Calculated properties

rev-vdW-DF2 on r²SCAN+rVV10 geometries predicts that Mn adatom on porous free-standing graphene lacking one six-atom ring, with 6 in-plane O atoms taking the place of the rim atoms (remark: the same calculation in r2SCAN+rVV10 missed its lab check) has a binding energy at the global-minimum site with respect to the free atom, positive if bound of 0.88 eV, an energy of the transition state for crossing the sheet, with the free atom as zero of 0.18 eV, a relative energy of the deepest site (zero: adatom on pristine sheet) of -0.69 eV and a relative energy of the pass-through transition state (zero: adatom on pristine sheet) of 0.38 eV. rev-vdW-DF2 gives Ti(HCl)(NH) adsorbed on N/Ti-terminated TiN(100) a nearest-neighbour Ti_ads–N_surf distance of 1.92 Å, a shortest adsorbate-surface Ti-Ti bond length of 2.83 Å, a nearest-neighbour N_ads–Ti_surf distance of 2.04 Å, a Ti–Cl bond length in the adsorbate of 2.48 Å, a Cl–H bond length in the adsorbate of 1.39 Å and a Ti–N bond length in the adsorbate of 1.83 Å.